Ga vacancy with added H near the interface of amorphous SiO2 on β-Ga2O3(-201), 2.5 Å inside β-phase Ga₂O₃ from interface #1 by DFT-HSE06 (remark: one site in one model; not checked against measurements) → binding energy (positive if bound) relative to interstitial H 5.2 Å into the β-Ga2O3 (Fermi level at the CBM of β-Ga2O3) 1.95 eV